Calculated properties

compound; symmetry; case; theory; remark; substitutional energy [eV]
tetragonal Ni6In2C; P4/mmm; germanium-for-carbon substitution, 1 in 4; DFT-PBEsol; -; 0.62
LaY3O6; R3; Sr substituting for La, 1 in 4; hybrid DFT (HSE06); doubtful: it includes the strain energy of another functional's geometry; 4.83
monoclinic Y4RuIr; C2/c; palladium-for-iridium substitution, 1 in 4; hybrid DFT (HSE06); -; 0.21
orthorhombic Th2Al2C3; Pnnm; zirconium-for-thorium substitution, 1 in 8; r2SCAN+SOC; -; 0.48
tetragonal K2HF; P4/mmm; cesium-for-potassium substitution (next to 4 F and 2 H), 1 in 16; mBEEF; doubtful: it includes the strain energy of another functional's geometry; 0.33
NbPdSi; Pnma; Pt substituting for Pd, 1 in 8; PET-OMat-S (machine-learned potential); -; -0.38
rhombohedral WMoSi3C5; R3m; boron-for-carbon substitution (next to 1 Mo and 3 Si), 1 in 20; DFT (r2SCAN); -; 1.13
trigonal Ga6P3AsSb2; P3m1; selenium-for-antimony substitution (site 2 of 2), 1 in 6; DFT-PBEsol; doubtful; -0.48
orthorhombic TaRuB; Pmma; niobium-for-tantalum substitution (11-fold site), 1 in 12; hybrid DFT (HSE06); doubtful: the cells may differ in a second way, such as a distortion that only some of them made, so their differences needn't come from the stated change; -0.09
Ti2InN MAX phase; -; cadmium-for-indium substitution, 1 in 8; r2SCAN+SOC; -; 0.26
orthorhombic BaPbTa2O6; Cmmm; sulfur-for-oxygen substitution (6-fold site), 1 in 18; vdW-DF2; -; 4.12
Sr2GeSe4; Ama2; I substituting for Se (3-fold site), 1 in 16; DFT (r2SCAN); -; 0.76
Ni (nickel); -; substitutional chromium impurity, 1 in 27; DFT-PBEsol; doubtful; 0.08
monoclinic BiSb3Te3; C2/m; selenium-for-tellurium substitution (next to 3 Sb), 1 in 18; DFT (LDA); doubtful: it includes the strain energy of another functional's geometry; -0.12
orthorhombic Cd2HgS2Se; Imm2; phosphorus-for-selenium substitution, 1 in 5; DFT (r2SCAN); -; 1.94
Cu2CdSnSe2Te2; Fmm2; I substituting for Te, 1 in 8; DFT (r2SCAN); -; 0.34
rhombohedral Y6ScGaN8; R-3m; sulfur-for-nitrogen substitution (site 2 of 4), 1 in 24; MS1; doubtful: it includes the strain energy of another functional's geometry; 0.23
trigonal IrGe4; P3121; calcium-for-iridium substitution, 1 in 6; optB88-vdW; doubtful: it includes the strain energy of another functional's geometry; 1.38
wurtzite-stannite Cu2HgGeS4; -; indium-for-germanium substitution, 1 in 4; DFT (r2SCAN); -; -0.37
titanium dioxide-II; -; cobalt-for-titanium substitution, 1 in 8; r2SCAN+rVV10; -; 8.03
tetragonal Bi2O2Te (bismuth oxytelluride); I4/mmm; indium-for-bismuth substitution, 1 in 10; hybrid DFT (HSE06); -; -0.19
In2GaPAs2; Pm; Sn substituting for As (site 4 of 4), 1 in 8; r2SCAN+rVV10; -; 1.66
monoclinic AgGeTaO5; C2/c; sodium-for-silver substitution, 1 in 4; hybrid DFT (HSE06); doubtful: it includes the strain energy of another functional's geometry; -3.33
tetragonal MnNi6Zn; P4/mmm; aluminum-for-zinc substitution, 1 in 4; SevenNet-l3i5 (machine-learned potential); -; -1.19
tetragonal Cu3AsS4; I-42m; gold-for-arsenic substitution, 1 in 4; TM; doubtful: it includes the strain energy of another functional's geometry; 1.30
orthorhombic Ba2Au4AgSi3; C222; arsenic-for-silicon substitution (5-fold site), 1 in 9; DFT-PBEsol; -; -0.37
Ag2CdSiS4; Pmn21; Mg substituting for Ag, 1 in 8; PET-OMat-S (machine-learned potential); -; -1.67
tetragonal MgLaZn2In; I-4m2; lead-for-indium substitution, 1 in 5; r2SCAN+SOC; -; 0.10
tetragonal CaLa2Cu3; P4/mmm; hafnium-for-lanthanum substitution, 1 in 8; MACE-MPA-0 (machine-learned potential); -; 0.33
AlB2; P6/mmm; Ti substituting for Al, 1 in 24; PET-OMat-S (machine-learned potential); -; -2.76
orthorhombic CoPSe (cobalt phosphoselenide); Pca21; sulfur-for-phosphorus substitution, 1 in 8; hybrid DFT (HSE06); doubtful: it includes the strain energy of another functional's geometry; 1.02
A15 Mo3Sn; Pm-3n; Cu substituting for Mo, 1 in 24; r2SCAN+D3(BJ)-ATM+SOC; -; 1.38